CuMnSbS4 (#74) was studied in r2SCAN meta-GGA, where its bulk modulus equals 76 GPa.